Computed values

Formula  Case  Functional  Remark  E_seg^FS, substitutional solute from bulk MoSi₂ to the MoSi₂ fracture surface (negative = bound) [eV]
Al substituting for Mo at the coincidence interface of tetragonal MoSi₂(110) with TiN(001)  Γ = 1/1.06 atoms/nm², 6:12 interface supercell, twisted by 1.7°, TiN lattice strained 2.7% and -3.8%  r2SCAN  not checked against measurements; an idealized interface, with no sites tried inside the TiN; a lower, rearranged form isn't counted  -3.23